[mBEEF] Ga3Bi (P4mm, no. 99): density of states within about 0.4 eV of the Fermi level = 0.433 states/eV per atom
[HSE06] ZrNb2Co4Ge4 (Immm): density of states within about 0.4 eV of the Fermi level = 0.371 states/eV per atom, energy of mixing from Nb3Co4Ge4 and Zr3Co4Ge4 in the Immm structure = -7.284 meV/atom
[HSE06] ScIrCoIn (F-43m, no. 216), neutral Sc_In center, supercell size: 32 atoms (remark: doubtful): density of states within about 0.4 eV of the Fermi level = 0.208 states/eV per atom
[LDA] Ta3WS6Se2 (Imm2, no. 44), Sb_Se center, site fraction 1/4: density of states within about 0.4 eV of the Fermi level = 0.504 states/eV per atom
[HSE06] Pd3Ge (Pnma, no. 62): density of states within about 0.4 eV of the Fermi level = 0.210 states/eV per atom
[r2SCAN] Ca3InO (Pm-3m, no. 221): density of states within about 0.4 eV of the Fermi level = 0.507 states/eV per atom
[HSE06] La3Rh18Ga2Si10 (C2, no. 5), widely separated impurity pair: density of states within about 0.4 eV of the Fermi level = 0.276 states/eV per atom
[rev-vdW-DF2] Mo2ReS5Te (Cm, no. 8): density of states within about 0.4 eV of the Fermi level = 0.343 states/eV per atom